Simulation summary

crystal & system & functional & remark & result \\
\hline
H-covered 4H-SiC(0001) with bilayer steps, apart from the reacting sites & reaction H2(g) + Cl* → H* + HCl(g) (exchange with a surface group; the two bonds swap partners) at a surface C atom at a step's edge, H on an adjacent C, 2.62 nm² surface cell & rev-vdW-DF2//r2SCAN+rVV10 & not checked against measurements; other bonds change too & reaction energy (from the separated reactants to the separated products) -1.06 eV; reaction energy (from the separated reactants to the adsorbed products, before desorption) -1.25 eV; desorption energy of the gaseous product 0.19 eV \\
reaction B2* → 2 B* on Ni-terminated δ-Ni2Si(100) (axes b < a < c) & - & optB88-vdW//rev-vdW-DF2 & not checked against measurements & reaction energy (each species adsorbed separately) 0.15 eV \\
the reaction CNH* → CN* + H* on Al/Ir-terminated IrAl(110) & - & r2SCAN+rVV10//rev-vdW-DF2 & not checked against measurements & reaction energy (each species adsorbed separately) 0.00 eV \\
Cl abstraction from adsorbed SiClOC(CH$_{3}$)(CHC(CH$_{3}$)(O)), giving SiOC(CH$_{3}$)(CHC(CH$_{3}$)(O))* + Cl*, on Co/Si-terminated CoSi(100) & - & optB88-vdW//rev-vdW-DF2 & not checked against measurements & reaction energy (each species adsorbed separately) 0.29 eV \\
reaction Ti(CH3CH(CH3)O)3(NH)* + H* → Ti(CH3CH(CH3)O)2(NH)* + CH3CH(CH3)OH* on N/Ti-terminated TiN(100) & - & optB88-vdW//rev-vdW-DF2 & this method puts whole depositions too far uphill & reaction energy (each species adsorbed separately) 1.36 eV \\
elementary step cyclo[CCCH$_{2}$CHCHCHCH$_{2}$CH]* → cyclo[CCCH$_{2}$CHCHCCH$_{2}$CH]* + H* on the Rh(111) surface & - & RPBE//rev-vdW-DF2 & not checked against measurements & reaction energy (each species adsorbed separately) 0.13 eV \\
the reaction Si2* → 2 Si* on Si-terminated NbSi2(10-12) & - & r2SCAN+rVV10//rev-vdW-DF2 & not checked against measurements & reaction energy (each species adsorbed separately) 0.52 eV \\
stepped Si(001)-(2×1) with rebonded SB steps, H-terminated except at the reaction site & reaction Si3H8(g) → Si2H5* + SiH3* (dissociative adsorption) at the two atoms of the upper terrace's last dimer (bare Si and bare Si), 4.73 nm² surface cell & HSE06-D3(BJ)//r2SCAN+rVV10 with a CCSD(T) cluster correction & not checked against measurements & reaction energy (from the separated reactants to the product) -2.68 eV \\
surface reaction TaCl$_{5}$* + H* → TaCl$_{4}$* + HCl* on the Si-terminated TaSi$_{2}$(10-12) surface & - & r2SCAN+rVV10//rev-vdW-DF2 & this method puts whole depositions too far uphill & reaction energy (each species adsorbed separately) 1.17 eV \\
reaction Rh(CH$_{3}$)(PF$_{3}$)$_{2}$* + H* → Rh(PF$_{3}$)$_{2}$* + CH$_{4}$* on the Al/Rh-terminated RhAl(110) surface & - & rev-vdW-DF2 & this method puts whole depositions too far uphill & reaction energy (each species adsorbed separately) -0.75 eV \\
cyclo[CH(O)CH$_{2}$CH$_{2}$CHCHCH]* + O* → cyclo[CCH(O)CH$_{2}$CH$_{2}$CHCH]* + OH* on Ru(10-11) & - & optB88-vdW//rev-vdW-DF2 & not checked against measurements & reaction energy (each species adsorbed separately) 0.37 eV \\
CH$_{3}$NH$_{2}$* dissociation to CH$_{2}$NH$_{2}$* + H* at the (110) surface of tungsten & - & RPBE//rev-vdW-DF2 & not checked against measurements & reaction energy (each species adsorbed separately) -0.35 eV \\
amorphous SiOₓ with x = 1.5 (modelled as Si44O66) & reaction Si-O + H2O → Si-OH + H-O of one molecule with one Si-O bond, lowest found in a search over such bonds & rev-vdW-DF2 on r2SCAN+rVV10 geometries & the same calculation in r2SCAN+rVV10 missed its lab check on reaction energies; the glass is a bond-switching model & reaction energy (from the free gas and the empty glass, negative if favourable) -0.33 eV \\
*SiH$_{2}$Cl → *SiHCl + *H on C54-TiSi$_{2}$(111) (Si-terminated) & - & RPBE//rev-vdW-DF2 & not checked against measurements & reaction energy (each species adsorbed separately) -0.25 eV \\
reaction Al(N(CH3)2)2(iPr-amd)* → Al(N(CH3)2)(iPr-amd)* + N(CH3)2* on Al/Co-terminated CoAl(110) & iPr-amd: N,N'-diisopropylacetamidinate & RPBE//rev-vdW-DF2 & this method puts whole depositions too far uphill & reaction energy (each species adsorbed separately) -0.90 eV \\
Ti(CH$_{3}$CH(CH$_{3}$)O)3* → Ti(CH$_{3}$CH(CH$_{3}$)O)2* + CH$_{3}$CH(CH$_{3}$)O* on the Al-terminated Al$_{3}$Ti(110) surface & - & r2SCAN+rVV10//rev-vdW-DF2 & this method puts whole depositions too far uphill; may include the slab's own magnetism & reaction energy (each species adsorbed separately) 0.41 eV \\
the reaction CH2NH2* → CH2NH* + H* on Mo(111) & - & rev-vdW-DF2 & not checked against measurements & reaction energy (each species adsorbed separately) -0.59 eV \\
dissociation of adsorbed SiH$_{3}$SiH$_{2}$ into adsorbed SiH$_{3}$ and adsorbed SiH$_{2}$ on the Ru/Si-terminated (110) surface of CsCl-type RuSi & - & rev-vdW-DF2 & not checked against measurements; a bond is so stretched that an adsorbate may be little more than its pieces & reaction energy (each species adsorbed separately) 0.23 eV \\
reaction AlH2(Me-amd)* → AlH2* + Me-amd* on Al-terminated θ-CuAl2(001) & Me-amd: N,N'-dimethylacetamidinate & optB88-vdW//rev-vdW-DF2 & this method puts whole depositions too far uphill & reaction energy (each species adsorbed separately) 0.11 eV \\
amorphous Al$_{2}$O$_{3}$ surface with an OH density of 7.2 nm⁻² & reaction C4H12NOSi* + H2 → C4H13NOSi + H* at a full inhibitor layer of bis(dimethylamino)dimethylsilane (bound by SiMe2(NMe2)2 + H* → SiC4H12N* + C2H7N; 1.8 per nm²), 1.11 nm² supercell & optB88-vdW//r2SCAN+rVV10 & r2SCAN+rVV10 missed its lab check on layers' densities and losses; one patch of a glass that a learned potential made; the slab has a lower form & reaction energy (from the separated reactants to the adsorbed products) 1.84 eV; reaction energy (from the separated reactants to the separated products) 2.53 eV; desorption energy of the gaseous product 0.69 eV \\
model native oxide of Cu: Cu$_{2}$O(100), bridging OH coverage 5.6 per nm² & reaction O-H* + Hf(NMe2)4 → O-Hf(NMe2)3* + HNMe2 (Hf(NMe2)4 = tetrakis(dimethylamido)hafnium) at a full inhibitor layer of bis(dimethylamino)dimethylsilane (bound by SiMe2(NMe2)2 + H* → SiC4H12N* + C2H7N; 1.4 per nm²), 1.43 nm² supercell & optB88-vdW//r2SCAN+rVV10 & not checked against measurements & reaction energy (from the separated reactants to the adsorbed products) -1.58 eV; reaction energy (from the separated reactants to the separated products) -1.03 eV \\
the reaction NiCl2* + H* → NiCl* + HCl* on Ni/Si-terminated NiSi(111) & - & rev-vdW-DF2 & this method puts whole depositions too far uphill & reaction energy (each species adsorbed separately) 1.14 eV \\
Langmuir–Hinshelwood reaction between MoCl$_{4}$* and H* giving MoCl$_{3}$* and HCl* on Mo/N-terminated beta-Mo$_{2}$N(001) & - & rev-vdW-DF2 & this method puts whole depositions too far uphill & reaction energy (each species adsorbed separately) 2.16 eV \\
clean (110) surface of In$_{0.5}$Ga$_{0.5}$As & etch step *InF2 + HF(g) → *InF2-F + H (on 1 As) (HF splitting its H-F bond; once the site has reacted with 2 HF), 1.46 nm² surface cell & HSE06-D3(BJ)//r2SCAN+rVV10 & not checked against measurements; the alloy is an ordered stand-in & reaction energy (from the separated reactants to the product) -0.55 eV \\
surface reaction SiH(CH$_{3}$)$_{3}$_ads → SiH(CH$_{3}$)$_{2}$_ads + CH$_{3}$_ads over Co(0001) & - & r2SCAN+rVV10//rev-vdW-DF2 & not checked against measurements & reaction energy (each species adsorbed separately) -1.17 eV \\
amorphous InGaZnO$_{4}$ surface with an OH density of 6.9 nm⁻² & reaction O-H* + O-ZnEt* → (O)2Zn* + C2H6 (later ligand exchange; following O-H* + ZnEt2 → O-ZnEt* + C2H6; the grafted Zn is bonded to two O of the surface), 1.16 nm² surface cell & ωB97M-V//r2SCAN+rVV10 & not checked against measurements; may be largely strain; one patch of a glass that a learned potential made & reaction energy (to the separated products) 1.26 eV; reaction energy (to the adsorbed products, before desorption) 0.90 eV; desorption energy of the gaseous product 0.36 eV \\
the reaction Al(MeCp)I2* → AlI2* + (MeCp)* on Al/Sc-terminated Al3Sc(111) & - & r2SCAN+rVV10//rev-vdW-DF2 & this method puts whole depositions too far uphill & reaction energy (each species adsorbed separately) -0.33 eV \\
amorphous-phase In$_{2}$O$_{3}$ & reaction In-O + H2O → In-OH + H-O of one molecule with one In-O bond, lowest among the bonds of this kind examined & r2SCAN+rVV10 & this method missed its lab check on reaction energies; a learned potential made the glass; the search is unsure in glasses with a metal; the attacked bond doesn't fully break & reaction energy (from the free gas and the empty glass, negative if favourable) -0.67 eV \\
*HfNCl$_{2}$ → *HfNCl + *Cl on the Hf/N-terminated HfN(100) facet & - & RPBE//rev-vdW-DF2 & this method puts whole depositions too far uphill; the program warned about an electronic state & reaction energy (each species adsorbed separately) 0.27 eV \\
the reaction AlF* + H* → Al* + HF* on Al-terminated Al3Ta(110) & - & optB88-vdW//rev-vdW-DF2 & this method puts whole depositions too far uphill & reaction energy (each species adsorbed separately) 1.20 eV \\
bare NiAl(110) & reaction Hf(NMe2)4 → C8H23HfN4* + H* (by C-H scission; Hf(NMe2)4 = tetrakis(dimethylamido)hafnium), 0.92 nm² cell & RPBE//r2SCAN+rVV10 & not checked against measurements & reaction energy (from the separated reactants to the adsorbed products, with the surface annealed) 1.08 eV \\
amorphous HfO2 with 6.7 OH per nm² & reaction HfCl4 → HfCl3* + Cl* at a full inhibitor layer of acetic acid (bound by AcOH + OH* → C2H3O2* + H2O; 6.7 per nm²), less one molecule per cell,, 1.19 nm² cell & rev-vdW-DF2//r2SCAN+rVV10 & not checked against measurements; one patch of a glass that a learned potential made & reaction energy (from the separated reactants to the adsorbed products) -0.23 eV \\